Within rev-vdW-DF2, Me-amd* + BH* formation from BHN(C(CH3)(NCH3))(CH3)* on a (10-11)-oriented Ru surface (Me-amd: N,N'-dimethylacetamidinate) is found to have a r(B···N) of the scissile bond in the transition structure of 2.12 Å, an absolute value of the transition-state imaginary frequency, frozen slab of 233 1/cm, a net QTAIM charge on the adsorbate in the transition state of -0.42 e and a zero-point energy correction to the forward activation energy of -0.03 eV.